Simulation summary

PBEsol on r2SCAN geometries gives vacancy-mediated migration of W in HfN (Fm-3m) (replacing hafnium, with a hafnium-site vacancy as its partner) (remark: not checked against measurements) a vacancy–solute binding energy, positive for attraction of 0.19 eV.
rev-vdW-DF2 gives an ordered monolayer of the carboxylic acid C19H38O2 (R-COOH → RCOO* + ½ H2, R = octadecyl) on bare Cu(100) (4.51 molecules per nm², 2 per cell) (remark: this kind of calculation missed its lab check) a z_max(molecules) − z_max(uncoated surface), excluding H atoms of 21.3 Å.
binary-encounter-Bethe (BEB) theory on Hartree-Fock orbitals with an ωB97M-V threshold gives gaseous ScCl2I (name: dichloroiodoscandium) (remark: not checked against measurements; Hartree-Fock's electronic state may differ from DFT's) a total electron-impact ionization cross section at the peak of 14.2 Å² and an incident electron energy at maximum ionization cross section of 64 eV.
ωB97M-V without VV10//ωB97X-D3(BJ) predicts that gaseous Ru(allyl)I(CO)3 (name: (allyl)tricarbonyliodoruthenium) (remark: not checked against measurements) has a mean static electronic polarizability ⟨α⟩ of 22.3 Å3.
r2SCAN+rVV10//rev-vdW-DF2 gives CHNH2(ads) → NH2(ads) + CH(ads) on δ-Ni2Si(100) with Ni termination, axes b < a < c (remark: not checked against measurements) a ΔE_rxn (species adsorbed separately) of -0.43 eV.
ωB97M-V/SMD//B3LYP-D4 predicts that the aqueous cleavage of the Ga-O bond of GaF2(H2O)-OGa(OH)2(H2O) (a cluster model of Ga2O3) by F⁻ (3 further explicit waters, etchant at 1 mol/L, a path on which the metal first binds the new group) (remark: this method missed its lab check; the metal has fewer neighbors than in many solids, so may react far more easily than its film; the metal may hold too few waters; ωB97M-V's barriers on metals are below measured ones; forms with a further bridge, which can be much lower, were left out) has a Gibbs free energy barrier at 25 °C (largest rise from the reactants or any preceding minimum) of 31.5 kJ/mol and a common logarithm of the transition-state theory (TST) rate per bond per second in 1 molar etchant at 25 °C of 7.3.
r²SCAN gives interstitial O in amorphous In-Ga-Zn oxide (In:Ga:Zn = 3:2:1) (at a site where it rests at charge 0 as a peroxide ion, with O bonded to In at 2.11 Å, In at 2.34 Å, In at 2.56 Å, and O bonded to In at 2.17 Å, In at 2.26 Å, In at 2.31 Å, Fermi level at the conduction band minimum, against ½O2) (remark: a learned potential made the glass; not checked against measurements, and a related check on crystals missed; a single hole may be bound too weakly; one site in one model; includes a lasting rearrangement of the glass) a formation energy in charge state -1 of 0.26 eV.
r2SCAN+rVV10 predicts that PCl3 precursor or reactant on an unpassivated α-Al2O3(0001) surface (adsorbed without dissociation, 0.73/nm²) (remark: at best metastable, as a reacted form is lower in r2SCAN+rVV10) has a shortest bond from adsorbate P to surface Al of 2.50 Å and a largest P-Cl bond length change upon adsorption of -0.041 Å.
HSE predicts that low-density amorphous InGaZnO4 (5.53 g/cm³) containing one interstitial O2 molecule (averaged over sites lining the voids) (remark: a learned potential made the glass; not checked against measurements, and a related check on crystals missed) has a transition level ε(2-/0) measured down from the CBM of 0.34 eV, a transition level ε(-/0) measured down from the CBM of 0.44 eV and a transition level ε(2-/-) measured down from the CBM of 0.24 eV.
r2SCAN on r2SCAN+rVV10 geometries gives a surface Al atom (bonded to 3 N, and to C of the adsorbate; 0.1 Å below the adsorbate-free surface's top heavy atom) beside the adsorbed product of the step SiMe3(NMe2) → SiMe3* + NMe2* on clean AlN(10-10) (coverage = 1.08/nm2) (remark: the product may have lower forms) a Q_Bader of Al (ground state) of 2.39 e and an atoms-in-molecules (AIM) charge on Al with the core vacancy present and its charge counted of 2.64 e.
r2SCAN+rVV10 gives the band of the rock of CH3 bonded to Si (mixed with the antisymmetric Si-C stretch of CH3 bonded to Si; the 3rd highest in wavenumber of 3 such; one mode per cell) at the reacting site after the step O-H* + SiMe3Cl → O-SiMe2Cl* + CH4 on amorphous SiO2 with 4.1 OH/nm² (computational cell 1.5 nm² in area) (remark: not checked against measurements; one small patch, and a learned potential made the glass; the product may have lower forms) an IR intensity per cell from the dynamic dipole normal to the surface of 0.1 km/mol.
r2SCAN+rVV10 predicts that the reaction Hf* + 4 F* + 2 SiCl4(g) → Hf vacancy + HfF2Cl2(g) + 2 SiFCl3(g) at a top Hf atom (originally bonded to 6 F) on amorphous HfOF2 (1.39 nm² cell) (remark: this method missed its lab check on which materials etch; one site of one small amorphous model) has an overall reaction energy per removed atom of 2.23 eV.
GGA-PBEsol predicts that Al monovacancy diffusion within the plane of the Σ3(112)[1-10] STGB in RuAl (CsCl prototype) (remark: not checked against measurements) has a migration barrier Em, [1-10] direction of 3.06 eV.
RPBE ΔSCF on r2SCAN+rVV10 geometries predicts that a surface W atom (bonded to 10 W, and to C and Ru of the adsorbate; 0.1 Å above the adsorbate-free surface's top heavy atom; one of 2 alike) beside intact adsorbed (2,4-dimethylpentadienyl)(ethylcyclopentadienyl)ruthenium on clean (110) surface of tungsten (coverage = 0.88/nm2) (remark: its lab check passed, but had no case like this; partly dissociated, with a bond stretched by over 18%) has a W 4f7/2 core-electron binding energy (CEBE) from EF on a scale anchored to one measured line of 31.36 eV and a tungsten 4f7/2 core-electron binding energy shift (ΔCEBE) from the same level in the substrate of -0.03 eV.
rev-vdW-DF2//r2SCAN+rVV10 predicts that the reaction MoO2Cl2 → MoOCl2* + O* at a full inhibitor layer of butanethiol (bound by BuSH → C4H9S* + ½ H2; 6.1 per nm²) on bare cobalt(0001) (1.47 nm² of surface per supercell) (remark: not checked against measurements; the inhibitors move aside, over an unknown barrier) has a reaction energy from the separated reactants to the adsorbed products of 1.06 eV.
ωB97M-V/SMD//B3LYP-D4 with 12 explicit outer waters predicts that the substitution of H2O in [CeF(H2O)7]²⁺ by F⁻ to give [CeF2(H2O)6]⁺ in water (remark: this method missed its lab check; the method's mean absolute error on like measurements is 1.8 log units; a structure keeps a stray imaginary mode) has a log K for binding at 25 °C of 5.4 and a standard reaction Gibbs energy at 25 °C of -30.8 kJ/mol.
optB88-vdW//rev-vdW-DF2 predicts that the reaction MoH2Cp2* + H* → MoHCp2* + H2* on Si-terminated hexagonal MoSi2(10-11) (remark: the same calculation in rev-vdW-DF2 missed its lab check) has a transition-state energy relative to the separately adsorbed reactants of 0.92 eV.
r²SCAN gives amorphous indium gallium zinc oxide (In:Ga:Zn = 1:2:1 in atomic ratio) with interstitial hydrogen (EF = EC, 32 sampled sites capable of trapping electrons) (remark: a learned potential made the glass) a proportion of sites with equilibrium charge state +1 of 100 %.
RPBE//r2SCAN+rVV10 gives the reaction SiH2Cl2(g) → SiHCl2* + H* (dissociative adsorption) at the two atoms of one dimer (bare Ge and bare Ge) on clean Si(001)-2×1 capped by two atomic layers of Ge (slab model with a 2.36 nm² lateral cell) (remark: r2SCAN+rVV10 missed its lab check on barriers) an activation energy from the adsorbed state of 0.69 eV, a ΔE‡ measured from the infinitely separated reactants of 0.87 eV, a reverse barrier of 1.64 eV and an overall kinetic barrier (largest cumulative energy climb between any state and a later one) of 0.87 eV.
r2SCAN-D4//PBE0-D3(BJ) gives the gas-phase reaction SnMe3(NiPr2) → SnHMe3 + iPrN=CMe2 (remark: not checked against measurements) a reaction enthalpy change, ΔH_rxn (298 K) of 57.7 kJ/mol.
r2SCAN+rVV10 predicts that 3-hexyne adsorbed on wurtzite CoO(0001) with 5.7 bridging OH per nm² (a model of native cobalt oxide) (1.40 nm² of surface per supercell) has a shortest adsorbate–surface H–Co distance (H of the adsorbate, Co of the surface) of 2.58 Å and a total Bader charge of the adsorbed molecule of -0.02 e.
r2SCAN+rVV10 predicts that tricarbonyl(trimethylenemethane)ruthenium adsorbed on a full inhibitor layer of trichloro(propyl)silane (bound by Si(nPr)Cl3 → SiC3H7Cl2* + Cl*; 1.7 per nm²), less one molecule per cell, on bare TiN(100) (1.78 nm² cell) (remark: its electronic state is in doubt) has a shortest adsorbate–surface O–Ti distance (O of the adsorbate, Ti of the surface) of 2.44 Å, a Δz of the precursor's Ru from the undisturbed layer's top heavy atom, positive above it of -1.8 Å and a total Bader charge of the adsorbed molecule of -0.07 e.
ωB97M-V/SMD//B3LYP-D4 predicts that NH3-assisted hydrolysis of the Si-Br bond of Si(SiH3)3-Br (cluster model of halogen-etched Si) in water (direct mechanism with no adduct intermediate, 3 additional explicit waters, etchant concentration 1 mol/L) (remark: this method missed its lab check; no saddle was found, so a constrained structure stands in for it) has a free-energy barrier from the separated reactants for Si–O bond formation and Si–Br bond cleavage with hydrogen transfer at 25 °C of 29.7 kJ/mol.
r²SCAN predicts that Ca_Sn in rutile SnO2 (P4_2/mnm) has a Bader charge of the Ca atom in charge state 0 of 1.57 e and a Bader charge of the Ca atom in charge state -2 of 1.58 e.
RPBE on r2SCAN geometries predicts that slip by 1/2[110] on (001) in Ru (Fm-3m) (remark: not checked against measurements) has an unstable stacking-fault energy, relaxed only along the normal of 1199 mJ/m².
CCSD(T)//ωB97X-D3(BJ) predicts that the gas-phase ion-pair formation e⁻ + n-C4H10 → nPr⁺ (rearranged) + CH3⁻ + e⁻ (parent molecule: butane) (remark: not checked against measurements) has a reaction threshold energy from thermochemistry at 0 K of 10.98 eV.
B3LYP-D4/C-PCM predicts that the second intermediate in the aqueous cleavage of the Si-O bond of SiF3-OB(OH)2 (a cluster model of borosilicate glass) by HF2⁻ (3 further explicit waters, etchant at 1 mol/L, associative path; at this point: adduct) has an internuclear distance of the scissile Si–O bond to the leaving group of 1.723 Å.
a collision-limit estimate on ωB97M(2)//PBE0-D3(BJ) with Lindemann falloff predicts that the gas-phase reaction WCl3 → WCl2 + Cl (remark: not checked against measurements; a ground state's spin is unsure) has a log10 of the upper-bound rate coefficient in s⁻¹ (300 °C, 100 Pa N2 buffer gas) of -25.1.
r²SCAN gives a Zn atom (bonded to 4 O; to 5 O without the defect; 3.70 Å from the defect) at an O vacancy holding one H (charge -1; as H on metal; the missing O was bonded to 3 In and 1 Zn; nearest metals In at 1.7 Å, In at 2.1 Å, In at 2.5 Å, In at 2.7 Å and Zn at 3.7 Å) in a-InGaZnO (In:Ga:Zn = 3:1:2) (remark: such values missed their lab check; a learned potential made the glass; it may ionize in a larger cell; metals trap two of the electrons, and in HSE06 such forms are almost never as stable as charge +1) a ⁶⁷Zn quadrupolar coupling constant C_Q of -16.1 MHz and an EFG tensor asymmetry of 0.86.
r2SCAN+rVV10 gives pseudomorphic Fe on Cu(100) (remark: this method missed its lab check on wetting) a formation energy per atom of monolayer 1 relative to the unstrained bulk metal (negative = wetting) of 0.52 eV, a layer 2 addition energy per atom, relative to the equilibrium bulk metal of -0.04 eV, a layer 3 addition energy per atom, relative to the equilibrium bulk metal of 0.12 eV, a γ(1 ML/substrate) − γ(bare substrate), with μ_metal = E_bulk of 1.32 J m-2, a per-atom atomization energy of the first adsorbed monolayer, to free atoms and the bare substrate of 4.36 eV and a ΔE_bury per atom (first ML beneath one substrate layer) of -0.20 eV.
r2SCAN ΔSCF on HSE06 geometries gives an N atom (bonded to 3 Si at 1.70 to 1.73 Å; 6.1 Å from the defect's centre; 1.9 Å into the amorphous Si4O5N2 from the interface) at a Si vacancy (charge -1; spin moment 1 μB; 1.8 Å into the Si from the interface) in a stack of Si4O5N2/Si(001) interface (remark: atoms' shifts narrowly missed their lab check; one small model of the interface; the mean of any spin-split line) a XPS binding-energy shift of N 1s from the same atom's defect-free value of -0.18 eV.
r2SCAN-D4//ωB97X-D3(BJ) predicts that the gas-phase dissociative electron attachment e⁻ + Mn(MeCp)(CO)2 → Mn(CO)2 + MeCp⁻ (remark: not checked against measurements; a ground state's spin is unsure) has a reaction threshold energy from thermochemistry at 0 K of 1.97 eV.